| compound | system | theory | remark | molecular E$_{ads}$, negative for exothermic adsorption [eV] |
|---|---|---|---|---|
| amorphous Al$_{2}$O$_{3}$ with 7.2×10¹⁴ OH/cm² | Mo(C6H6)2 adsorbed on a full inhibitor layer of acetylacetone (enol) (bound by Hacac + OH* → C5H7O2* + H2O; 3.6 per nm²), 1.11 nm² cell | HSE06-D3(BJ)//r²SCAN+rVV10 | not checked against measurements; a structure isn't fully relaxed; one patch of a glass that a learned potential made; the slab has a lower form | -0.70 |
| bare W(110) | (cyclopentadienyl)tris(dimethylamido)hafnium adsorbed on a full inhibitor layer of trimethoxy(propyl)silane (bound by Si(nPr)(OMe)3 → SiC5H13O2* + CH2O* + ½ H2; 2.0 per nm²), less one molecule per cell,, 1.48 nm² cell | optB88-vdW//r²SCAN+rVV10 | not checked against measurements; the reference layer relaxed to a lower form | -1.66 |